amorphous InGaZnO4 of low density (5.24 g/cm³), H atom (neighbours In at 2.29 Å (which has 5 O); nearest O at 2.36 and 2.42 Å) with the most spin in its sphere at interstitial H (charge 0; as H on metal; nearest metals In at 2.3 Å, Ga at 3.1 Å, In at 3.1 Å, Zn at 3.2 Å and In at 3.2 Å)
functional: LAK on r2SCAN geometries
remark: a learned potential made the glass; this form is never the stable one in HSE06
isotropic ¹H hyperfine coupling: 1220 MHz
principal ¹H hyperfine value (smallest in size): 1216 MHz
principal ¹H hyperfine value (middle in size): 1220 MHz
principal ¹H hyperfine value (largest in size): 1224 MHz

α-quartz O$_2$Si, Re-on-Si substitution (Re$_{\mathrm{Si}}$), net spin 4 μB at charge -1 and 3 μB at charge -2, in a metastable form at charge -2
functional: DFT-r2SCAN
remark: the spin is unsure; a lower electronic state was found; such values missed their lab check
relaxation energy (charge -1, from the geometry of charge -2): 2.77 eV
relaxation energy (charge -2, from the geometry of charge -1): 1.18 eV